Computed values

At the r2SCAN molecular dynamics level, the recoil ejection of Ru from the surface of Ru(0001), with a full layer of H in fcc hollows (kick along the outward normal to the Ru atom, which has 9 Ru-Ru and 3 Ru-H bonds to the surface and lies 1.04 Å below the highest atom, 1.01 nm² cell at 0 K, one trajectory after a recoil of 8.639 eV) shows a spin moment inside the atomic spheres of the ruthenium at 139.39 fs of 3.15 μB and a spin moment inside the atomic spheres of the ruthenium at 185.59 fs of 3.37 μB.
According to RPBE ΔSCF on r2SCAN+rVV10 geometries, a surface Ni atom (bonded to 6 Si, and to Ru of the adsorbate; 1.3 Å below the adsorbate-free surface's top heavy atom) beside intact adsorbed Ru(EtCp)2 on NiSi(010) (clean surface, Pnma indexing, b = shortest axis) (surface concentration Γ = 0.44 nm⁻²) (remark: its lab check passed, but had no case like this; the thin slab distorts; the surface is metastable, as it has a lower form; partly dissociated, with a bond stretched by over 18%) has a Ni 2p3/2 core-level shift with respect to the substrate line of -0.34 eV.
According to r2SCAN, an In atom (bonded to 5 O at 2.04 to 2.25 Å) in amorphous In-Ga-Zn oxide (In:Ga:Zn = 1:1:2) (defect-free, quenched sample 8) (remark: such values missed their lab check, which had only other elements; a learned potential made the glass) has a ¹¹⁵In quadrupolar coupling constant C_Q of 146 MHz and an electric field gradient asymmetry parameter of 0.33.
According to r2SCAN+rVV10, MgO(100) from a bare start, with 5.7 O per nm² substituted, each by 2 Br (in-plane supercell area: 1.41 nm2) (remark: a rebuilt layer, which a real surface needn't reach) has a n_bb,broken per simulation cell of 7.